trirutile-type magnesium ditantalate (+3% biaxial strain in the (001) plane, other dimensions held) was studied in DFT (PBEsol), where its static dielectric constant ε0 equals 41. Measurements on unstrained MgTa2O6 (P42/mnm) find a static permittivity of 30.3 (ceramic, at microwave frequency).

Cu2 Rb2 S1 Se1 (space group #38) (on the lattice of Cs2Cu2SSe) was studied in DFT (PBEsol), where its static dielectric constant ε0 equals 11.

Na2MoO2Se2 (space group C2/c) was studied in DFT (PBEsol), where its static dielectric constant ε0 equals 10.

Within r2SCAN meta-GGA, Na2 O3 Ti1 (space group #15) is found to have a static dielectric constant ε0 of 10.

rhombohedral LaAlO3 (space group R-3c) (-1.5% biaxial strain in the (0001) plane) was studied in r2SCAN+D3(BJ)-ATM, where its static dielectric constant ε0 equals 25. In experiments on unstrained LaAlO3 (R-3c), the static permittivity is 24 (single crystal, 300 K, at 10 GHz).

Li1 O2 Rb1 Zn1 (space group #119) was studied in r2SCAN meta-GGA, where its static dielectric constant ε0 equals 12.

rhombohedral barium titanium oxide (space group #160) was studied in DFT (PBEsol) (remark: doubtful: two programs disagree under PBEsol), where its static dielectric constant ε0 equals 57. Measurements on BaTiO3 (R3m) find a static permittivity of 500 (trigonal, 173 to 203 K, approximate, below 1e8 Hz).

Within r2SCAN meta-GGA, AgAlO2 (space group Pna21) (+3.6% shear strain between [001] and [010]) is found to have a static dielectric constant ε0 of 9.

Within r2SCAN meta-GGA, Mg3 Se5 Zn2 (space group #119) (+1% uniaxial strain along [110]) is found to have a static dielectric constant ε0 of 8.

B1 Sc1 Se3 (space group #167) was studied in DFT (PBEsol), where its static dielectric constant ε0 equals 19.

ZnSe (zinc(II) selenide) (space group #156) was studied in DFT (PBEsol) (remark: doubtful), where its static dielectric constant ε0 equals 10. In experiments on ZnSe (phase not stated), the static permittivity is 9.1 (single crystal, low frequency, cubic).

In3 N5 Sc2 (space group #44) was studied in DFT (PBEsol) (remark: doubtful), where its static dielectric constant ε0 equals 13.